First-principles data

Y2Sc2InN5 in C2/m, O substituting for N (next to 2 In, 1 Sc and 3 Y), 1 in 15 / DFT-PBE / calculated largest spacing between adjacent energy levels near the Fermi level 0.838 eV / calculated E_gap (HOMO-LUMO) 0.000 eV
2H-SnS2 in P-3m1, sheet, 3 layers / rev-vdW-DF2 / CBM depth below vacuum 5.43 eV; vs experiment: SnS2 (P-3m1): electron affinity 4.16 eV (single crystal, 300 K, slight surface contamination, possible band bending, XPS and IPES)
orthorhombic NiSn(0 1 0) surface in Pnma, 9.5 Å thick / r²SCAN+rVV10 / surface energy σ 1.60 J m⁻²
rhombohedral CrO3Sc in R3c, Sc_Cr^× defect, pure-element reservoirs, 40-atom supercell / DFT-PBE / ΔEf -3.62 eV
beta-AlGaO3 / MACE-MPA-0+D3(BJ) (machine-learned potential) / average volume per atom 10.0 Å³/atom
LuCoMnSi2 in I-4m2, Y substituting for Lu, 1 in 5 / PET-OMat-S (machine-learned potential) / substitutional energy -0.07 eV
CoCr2O4 spinel, V_Co^× defect, periodic cell with 28 atoms / DFT (LDA) / total spin moment per cell 13 Bohr magnetons / maximum local spin moment 2.488 Bohr magnetons
rock-salt PbTe(0 0 1) surface in Fm-3m, 9.7 Å thick / WC / ionization energy 4.52 eV; vs experiment: PbTe (Fm-3m): ionisation energy 5 eV (photoemission threshold)